DFT results

With DFT-r2SCAN, we obtain for tetragonal ordered Hf₀.₅Ti₀.₅Au (P4mm) (-1.5% isotropic strain within the (001) plane) an electronic DOS in a window of about ±0.2 eV centered on the Fermi energy of 0.484 states/eV per atom, a ⟨vF⟩ of 4.672 10⁵ m/s, a total energy per atom referenced to zero strain of 4.901 meV/atom and a mean in-plane normal stress in the tension-positive convention of -2.886 GPa. Calculations on tetragonal AlNi₆Zr (P4/mmm) with MACE-MPA-0 (machine-learned potential) yield a Hill shear modulus of 87.99 GPa, a polycrystalline Young's modulus (Hill) of 226.1 GPa, a C11 of 275.2 GPa, a C12 of 129.1 GPa, a C13 of 135.2 GPa and a C33 of 229.3 GPa. With DFT-PBEsol, we obtain for trigonal In₃NAs₂ (P3m1) (-1% isotropic strain within the (101̄0) plane) (remark: without LO-TO splitting) a highest phonon wavenumber at q = 0 (without LO–TO splitting) of 490 1/cm. With SCAN+rVV10, we obtain for hexagonal AuTi₆As₂ (P6̄2m) a calculated energy band gap of 0.00 eV. Calculations on tetragonal Hg₃BeTe₄ (P4̄m2) with DFT-r2SCAN yield an enthalpy of formation of -0.22 eV atom⁻¹. Calculations on wurtzite GaN (P63mc) (+1.5% shear strain between [0001] and [1-100]) with PET-OMAD-S (machine-learned potential) yield a total energy per atom referenced to zero strain of 0.724 meV/atom and a shear stress of 1.337 GPa. With r2SCAN+rVV10, we obtain for monoclinic FeC₂N₂S₂ (C2/m) (-0.75% axial strain in the [100] direction) (remark: not the ground state) a lowest optical phonon frequency at Γ (imaginary shown as negative) of 125.0 1/cm. Calculations on Fr2Cs3HBr4 (Cm) with DFT-PBEsol yield a highest zone-center phonon frequency of the computed cell of 415.8 1/cm. Calculations on cubic PbNi₂Ti (Fm3̄m) with DFT-r2SCAN yield an enthalpy of formation of -0.14 eV atom⁻¹. Calculations on cubic InCu₄Sc (F4̄3m) (+1.6% axial strain in the [001] direction) with BLYP yield an average volume per atom of 15.8 A^3/atom. Calculations on orthorhombic CuBaO₂ (Cmcm) with r2SCAN+D3(BJ) yield a magnetic moment of 0.25 μB per atom. With SCAN+rVV10, we obtain for tetragonal ordered Mg₀.₅Zn₀.₂₅Cd₀.₂₅Te (I4̄) an enthalpy of formation of -0.70 eV atom⁻¹. Calculations on rhombohedral ordered Ba₀.₅Sr₀.₅SO₄ (R3̄) (at p = 15 GPa) with DFT-PBEsol yield a lowest optical phonon frequency at Γ (imaginary shown as negative) of -69.56 1/cm. With r2SCAN+rVV10, we obtain for Cd3Mn3Se4Te2 (P3m1) (remark: not the ground state) an average volume per atom of 28.9 A^3/atom. Calculations on Sc4S (R-3m) (at 1 GPa) with DFT-r2SCAN yield a change in cell volume of -1.511 %. With SevenNet-l3i5 (machine-learned potential), we obtain for tetragonal SnCdLi₂Se₄ (I4̄2m) a lowest optical phonon frequency at Γ (imaginary shown as negative) of 54.69 1/cm. Calculations on cubic AlZnLiSc (F4̄3m) with DFT-r2SCAN yield an enthalpy of formation of -0.33 eV atom⁻¹. Calculations on NaLiSn2F6 (R3) with HISS+SOC (remark: doubtful) yield an effective mass of electrons of 0.65 m_0. With DD-RSH-CAM, we obtain for rhombohedral ordered BaS₀.₅Se₀.₅ (R3̄m) a calculated energy band gap of 3.49 eV. Calculations on tetragonal In₄YAs₅ (I4̄m2) with DFT-r2SCAN (remark: without LO-TO splitting) yield a highest phonon wavenumber at q = 0 (without LO–TO splitting) of 241 1/cm. With DFT-r2SCAN, we obtain for Ti3Cu2NiGaAl2 (Amm2) an average volume per atom of 14.2 A^3/atom. With DFT-r2SCAN, we obtain for Li2CdI4 (P-42m) a calculated Eg^dir of 3.094 eV. Calculations on trigonal In₂TaTi₃ (P3̄m1) with DFT-HSE06 yield an average volume per atom of 18.2 A^3/atom. Calculations on orthorhombic Al₅Re (Amm2) with AM05 yield an electronic DOS in a window of about ±0.4 eV centered on the Fermi energy of 0.218 states/eV per atom.